When the C_S defect in freestanding single-layer 2H-MoS₂ at +4% biaxial strain is calculated with rev-vdW-DF2 (remark: such values missed their lab check), the acceptor ionization energy (-/0) is 1.12 eV, the (-/0) acceptor level below the conduction band is -0.22 eV and the vacuum-aligned ε(0/-1) is -4.82 eV.
We ran r2SCAN+rVV10 on the reaction N2H4(g) + H* → N2H3* + H2(g) (exchange with a surface group; the molecule's H atom bonds to the surface group's H atom, and the rest of the molecule stays on the surface) at a surface Al atom on hydrogen-covered AlN(0001) (H on three top atoms in four, 1.00 nm² cell) (remark: its k-points omit Γ, so the gap may be too wide) and found that its energy of the slab's highest occupied state with respect to vacuum prior to reaction is -8.14 eV and its slab LUMO energy relative to vacuum before the reaction step is -4.11 eV.
We ran HSE06-D3(BJ)//r2SCAN+rVV10 with a ωB97M-V cluster correction on the etch step (*O)3SiCl + HF(g) + H2O(g) → (*O)2SiClF + *OH + H2O(g) (HF breaking the Si-O back bond, with H2O as the proton's relay) on α-cristobalite SiO2(101) with 4.9 Cl per nm² (1.63 nm² cell) (remark: r2SCAN+rVV10 missed its lab check on barriers; a better way to the gas may need less) and found that its overall activation barrier including desorption (largest uphill energy difference from any state to a later one) is 1.32 eV.
We ran B3LYP-D4/C-PCM on Si-O scission of Si(CH₂SiH₃)(OH)₂-OSiH₃ by H2O aided by H₃PO₄ in water, modelling a low-k film or a silane-derived monolayer (3 further explicit waters, etchant at 1 mol/L, associative path) (remark: this method missed its lab check) and found that its ΔG at 25 °C from the lower to the upper of the two points defining the ωB97M-V barrier is 95.5 kJ mol⁻¹.